First-principles data

amorphous SiO$_2$ with 4.1 OH/nm², Mo(CO)6 adsorbed on a full inhibitor layer of trimethoxy(propyl)silane (bound by Si(nPr)(OMe)3 + H* → SiC5H13O2* + CH4O; 2.8 per nm²), less one molecule per cell,, 1.45 nm² cell by transition-state theory on ωB97M-V//r²SCAN+rVV10 (remark: not checked against measurements; one patch of a glass that a learned potential made; the slab has a lower form; with estimated vibrations) => Arrhenius activation energy of molecular desorption (250 °C) 0.65 eV, log10 of the rate constant of molecular desorption in s⁻¹ (150 °C) 8.7, log10 of the rate constant of molecular desorption in s⁻¹ (250 °C) 10.2, log10 of the rate constant of molecular desorption in s⁻¹ (350 °C) 11.2
amorphous Si3N4 with 4.3 NH2 and 4.3 NH per nm², tetrakis(dimethylamido)hafnium adsorbed on a full inhibitor layer of dichlorodimethylsilane (bound by SiMe2Cl2 + H* → SiC2H6Cl* + HCl; 2.6 per nm²), less one molecule per cell,, 1.16 nm² cell by transition-state theory on r²SCAN+rVV10 (remark: not checked against measurements; one patch of a glass that a learned potential made; the slab has a lower form; with estimated vibrations) => Arrhenius activation energy of molecular desorption (250 °C) 0.78 eV, log10 of the prefactor of molecular desorption in s⁻¹ (250 °C) 19.1, log10 of the rate constant of molecular desorption in s⁻¹ (150 °C) 9.8, log10 of the rate constant of molecular desorption in s⁻¹ (250 °C) 11.6, log10 of the rate constant of molecular desorption in s⁻¹ (350 °C) 12.8
bare (110) face of tungsten, (cyclopentadienyl)trimethoxohafnium adsorbed on a full inhibitor layer of (dimethylamino)trimethylsilane (bound by SiMe3(NMe2) → SiC5H14N* + ½ H2; 2.0 per nm²), less one molecule per cell,, 1.48 nm² cell by transition-state theory on optB88-vdW//r²SCAN+rVV10 (remark: not checked against measurements; with estimated vibrations) => Arrhenius activation energy of molecular desorption (250 °C) 3.04 eV, log10 of the rate constant of molecular desorption in s⁻¹ (150 °C) -11.9, log10 of the rate constant of molecular desorption in s⁻¹ (250 °C) -4.9, log10 of the rate constant of molecular desorption in s⁻¹ (350 °C) -0.2
bare (0001) face of ruthenium, TiCl4 adsorbed on a full inhibitor layer of bis(dimethylamino)dimethylsilane (bound by SiMe2(NMe2)2 → SiC6H17N2* + ½ H2; 1.9 per nm²), 1.57 nm² cell by transition-state theory on rev-vdW-DF2//r²SCAN+rVV10 (remark: not checked against measurements; it binds more strongly between the inhibitors; the adsorbed precursor is ionized, so this holds only at about one per cell; with estimated vibrations) => Arrhenius activation energy of molecular desorption (250 °C) 0.68 eV, log10 of the rate constant of molecular desorption in s⁻¹ (150 °C) 8.0, log10 of the rate constant of molecular desorption in s⁻¹ (250 °C) 9.6, log10 of the rate constant of molecular desorption in s⁻¹ (350 °C) 10.7
clean TiN(100), bis(tert-butylimido)bis(dimethylamido)molybdenum adsorbed on a full inhibitor layer of 3-hexyne (bound by hexyne → C6H9* + ½ H2; 2.8 per nm²), less one molecule per cell,, 1.78 nm² cell by transition-state theory on rev-vdW-DF2//r²SCAN+rVV10 (remark: not checked against measurements; with estimated vibrations) => Arrhenius activation energy of molecular desorption (250 °C) 0.79 eV, log10 of the rate constant of molecular desorption in s⁻¹ (150 °C) 10.3, log10 of the rate constant of molecular desorption in s⁻¹ (250 °C) 12.1
bare Mo(110), tetrakis(dimethylamido)hafnium adsorbed on a full inhibitor layer of acetic acid (bound by AcOH → C2H3O* + O* + ½ H2; 3.9 per nm²), less one molecule per cell,, 1.54 nm² cell by transition-state theory on rev-vdW-DF2//r²SCAN+rVV10 (remark: not checked against measurements; with estimated vibrations) => Arrhenius activation energy of molecular desorption (250 °C) 1.38 eV, log10 of the rate constant of molecular desorption in s⁻¹ (150 °C) 6.6, log10 of the rate constant of molecular desorption in s⁻¹ (250 °C) 9.8, log10 of the rate constant of molecular desorption in s⁻¹ (350 °C) 11.9
OH-covered Cu$_2$O(100) (5.6 bridging OH per nm²), a model for native Cu oxide, H2O adsorbed on a full inhibitor layer of butanethiol (bound by BuSH + OH* → C4H9S* + H2O; 5.6 per nm²), 1.43 nm² cell by transition-state theory on rev-vdW-DF2//r²SCAN+rVV10 (remark: r2SCAN+rVV10 missed its lab check on layers' densities and losses) => Arrhenius activation energy of molecular desorption (250 °C) 0.01 eV, log10 of the rate constant of molecular desorption in s⁻¹ (250 °C) 13.0, log10 of the rate constant of molecular desorption in s⁻¹ (350 °C) 13.0, log10 of the rate constant of molecular desorption in s⁻¹ (450 °C) 13.0
amorphous Al$_2$O$_3$ with 7.2 OH/nm², Mo(CO)6 adsorbed on a full inhibitor layer of hexanethiol (bound by HexSH + OH* → C6H13S* + H2O; 4.5 per nm²), less one molecule per cell,, 1.11 nm² cell by transition-state theory on r²SCAN+rVV10 (remark: not checked against measurements; one patch of a glass that a learned potential made; the slab has a lower form; with estimated vibrations) => Arrhenius activation energy of molecular desorption (250 °C) 0.44 eV, log10 of the prefactor of molecular desorption in s⁻¹ (250 °C) 16.4, log10 of the rate constant of molecular desorption in s⁻¹ (150 °C) 11.2, log10 of the rate constant of molecular desorption in s⁻¹ (250 °C) 12.2, log10 of the rate constant of molecular desorption in s⁻¹ (350 °C) 12.9